Computed values

| formula | theory | bulk modulus B [GPa] |
|---|---|---|
| orthorhombic YFeO₃ | r2SCAN | 193 |